Computed values

Within r2SCAN, FeIr₂Ge₄ (space group C2/m) is found to have a worst-axis resistivity scaling figure of merit ρ_0 × λ of 57.3 ×10⁻¹⁶ Ω m². ZrPdGe (space group P2₁/m) was studied in r2SCAN, where its worst-axis resistivity scaling figure of merit ρ_0 × λ equals 75.6 ×10⁻¹⁶ Ω m². NiSbSe₄ (space group P2/m) was studied in r2SCAN+rVV10, where its worst-axis resistivity scaling figure of merit ρ_0 × λ equals 47.1 ×10⁻¹⁶ Ω m². Within r2SCAN, Ta6Ru5Pt (space group Immm) is found to have a worst-axis resistivity scaling figure of merit ρ_0 × λ of 10.2 ×10⁻¹⁶ Ω m². Within r2SCAN, Ti₆MoRu₅ (space group Immm) is found to have a worst-axis resistivity scaling figure of merit ρ_0 × λ of 13.4 ×10⁻¹⁶ Ω m². MnPd4Au (space group Cmmm) was studied in r2SCAN, where its worst-axis resistivity scaling figure of merit ρ_0 × λ equals 12.0 ×10⁻¹⁶ Ω m². Ce₂PH₄ (space group R3̄m) was studied in r2SCAN, where its worst-axis resistivity scaling figure of merit ρ_0 × λ equals 706 ×10⁻¹⁶ Ω m². Within r2SCAN, ZrPd₅Sb (space group P4/mmm) is found to have a worst-axis resistivity scaling figure of merit ρ_0 × λ of 63.0 ×10⁻¹⁶ Ω m².